Calculated properties

We ran ωB97M-V//ωB97X-D3(BJ) on gaseous VCl3(NiPr2) (name: trichloro(diisopropylamido)vanadium) (remark: spin-contaminated) and found that its contribution of vanadium 3d atomic orbitals to the molecular orbital that loses an electron on vertical ionization is 75 %, its contribution of chlorine 3p atomic orbitals to the molecular orbital that loses an electron on vertical ionization is 20 % and its RMS radius of the orbital vacated by vertical ionization is 1.3 angstrom.